the aqueous cleavage of the Si-N bond of SiF2-NH in the ring SiF2NH(SiH2NH) (a cluster model of silicon nitride) by water (helped by H3PO4), 3 further explicit waters, etchant at 1 mol/L, associative path by ωB97M-V/SMD//B3LYP-D4 (remark: this method missed its lab check) -> G$_{rel}$ of the 3rd intermediate (adduct, T = 25 °C, zero at isolated reactants) -40.8 kJ/mol, ΔG for forming the fourth intermediate, an adduct, from the isolated reactants at 25 °C -31.0 kJ/mol, Gibbs energy change from the separated reactants to the fifth intermediate (adduct) at 25 °C -27.2 kJ/mol, relative Gibbs energy of transition state 5 (Si–O scission, 25 °C, separated reactants = 0) -21.2 kJ/mol, ΔG(INT6) vs. separated reactants (adduct, 25 °C) -59.3 kJ/mol, G$_{rel}$ of the 6th TS (Si–N bond scission, T = 25 °C, zero at separated reactants) -59.1 kJ/mol
4H-SiC in P6$_3$mc, interstitial F (F$_{i}$), 4H polytype, +1 charge state, defect concentration 1×10²⁰ cm⁻³, free-carrier scattering neglected by r²SCAN + T-matrix and Boltzmann transport (remark: this method missed its lab check on dopants that give free carriers; the defect's scattering is probably a little low; rough, as an atom is too loosely held to be harmonic) -> in-plane (⊥ c) lattice thermal conductivity at 300 K 261 W/m-K, phonon thermal conductivity parallel to the c-axis at T = 300 K 221 W/m-K